| formula | system | theory | position of the slab's highest filled level prior to reaction, with the vacuum level set to zero [eV] | E_LUMO (slab, before reaction, vs. vacuum) [eV] | change in surface-normal dipole per cell at the TS vs. the pre-reaction surface (outward positive) [e Å] |
|---|---|---|---|---|---|
| geminal-silanol-terminated α-quartz SiO2(0001) (9.7 OH nm⁻²) | etch step (*O)SiCl3 + HF(g) → *OH + SiCl3F(g) (HF breaking the last Si-O back bond; once the site has reacted with 1 HCl), 1.44 nm² surface cell | r²SCAN+rVV10 | -8.04 | -1.72 | -0.18 |